Simulation summary

| formula | symmetry | case | theory | remark | result |
|---|---|---|---|---|---|
| Ni4MnAl3 | Im-3m | - | PBEsol | not the ground state | density of states within about 0.4 eV of the Fermi level 0.594 states/eV per atom; spin polarisation near the Fermi level -25.57 %; shear modulus (Hill average) 71.75 GPa; Young's modulus (Hill average) 189.3 GPa; highest zone-centre vibration of the computed cell 363.8 cm⁻¹; largest spin moment on one atom 3.082 μB |
| orthorhombic MoWSeTe3 | Pmm2 | - | rev-vdW-DF2 | - | mean electron mass 0.55 electron masses |
| orthorhombic HfZr2TiO8 | C222 | neutral vacant oxygen site (VO) (next to 1 Ti and 2 Zr), 36-atom cell, μi = μi(pure element) | r2SCAN+rVV10 | - | defect formation energy 6.3 eV |
| cubic YCu2Er | Fm-3m | lithium at the copper position (LiCu), on 1 of 16 sublattice sites | SevenNet-0 (machine-learned potential) | - | substitution energy 0.7 eV |